First-principles data

With r²SCAN+rVV10, we obtain for the reaction Zn(HCOO)* + Cl* + HCOOH(g) → Zn(HCOO)2* + HCl(g) at a top Zn atom (originally bonded to 4 Cl) on (100) crystal face of the δ form of ZnCl2 (surface unit cell of 1.82 nm²) (remark: not checked against measurements) a reaction energy of ligand uptake of 0.24 eV. Calculations on the reaction Hf(CH3)2* + F* + CH4(g) → Hf(CH3)3* + HF(g) at a top Hf atom (originally bonded to 6 F) on amorphous HfF4 (surface unit cell of 1.39 nm²) with rev-vdW-DF2//r²SCAN+rVV10 (remark: not checked against measurements; one site of one small amorphous model) yield a reaction energy of ligand uptake of 2.81 eV. Calculations on the reaction Zr(NMe2)* + F* + Ga(NMe2)3(g) → Zr(NMe2)2* + GaF(NMe2)2(g) at a top Zr atom (originally bonded to already come out onto the surface, 6.4 Å from its site, and has 6 F) on fluorinated (-111) facet of m-ZrO2 carrying 18.0 F per square nanometre (rebuilt surface structure, A_cell = 1.33 nm²) with HSE06-D3(BJ)//r²SCAN+rVV10 (remark: not checked against measurements; includes a rearrangement of the surface; the surface has many rebuilt forms, and lower ones may exist; the surface is metastable, as it has a lower form) yield a reaction energy of ligand uptake of 0.19 eV. With rev-vdW-DF2//r²SCAN+rVV10, we obtain for the reaction In* + F* + SiBr4(g) → InBr* + SiFBr3(g) at a top In atom (originally bonded to 3 O and 3 F) on fluorine-terminated bixbyite-type In2O3(111) with a F surface density of 3.4 nm⁻² (surface unit cell of 1.78 nm²) (remark: not checked against measurements) a reaction energy of ligand uptake of -1.02 eV. Calculations on the reaction Zr* + F* + SiH4(g) → ZrH* + SiH3F(g) at a top Zr atom (originally bonded to already come out onto the surface, 6.4 Å from its site, and has 6 F) on fluorinated (-111) facet of m-ZrO2 carrying 18.0 F per square nanometre (rebuilt surface structure, A_cell = 1.33 nm²) with HSE06-D3(BJ)//r²SCAN+rVV10 (remark: not checked against measurements; includes a rearrangement of the surface; the surface has many rebuilt forms, and lower ones may exist; the surface is metastable, as it has a lower form) yield a reaction energy of ligand uptake of 1.05 eV. With r²SCAN+rVV10, we obtain for the reaction Hf(CF3COO)2* + CF3COOH(g) → Hf(CF3COO)3* + H* (on O) at a top Hf atom (originally bonded to 5 O) on bare amorphous HfO2 (1.19 nm² cell) (remark: not checked against measurements; a state may be metastable; one patch of a glass that a learned potential made) a reaction energy of ligand uptake of -1.22 eV. With RPBE//r²SCAN+rVV10, we obtain for the reaction LaCl3(PMe3)* + PMe3(g) → LaCl3(PMe3)2* at a top La atom (originally bonded to 6 O) on bare (0001) surface of hexagonal La2O3 (surface unit cell of 1.20 nm²) (remark: not checked against measurements; a state may be metastable; the last uptake includes an O atom's return to its site) a reaction energy of ligand uptake of 0.50 eV. Calculations on the reaction Al* + Hacac(g) → Al(acac)* + H* (on O) at a top Al atom (originally bonded to 3 O) on bare (0001) surface of α-Al2O3 (surface unit cell of 1.37 nm²) with HSE06-D3(BJ)//r²SCAN+rVV10 (remark: not checked against measurements) yield a reaction energy of ligand uptake of -3.12 eV.